DFT results

crystal & symmetry & case & functional & result \\
\hline
Sn₂LiCl₅ & P1, No. 1 & +1% biaxial strain in the (001) plane & DFT (PBEsol) & energy relative to the unstrained structure 0.012 meV atom⁻¹; average in-plane stress (tensile positive) 0.117 GPa \\
ZnCdGe₂As₄ & I4̄, No. 82 & +1.6% uniaxial strain along [001], other dimensions held & optPBE-vdW & energy relative to the unstrained structure 1.470 meV atom⁻¹; uniaxial stress (tension positive) 1.194 GPa \\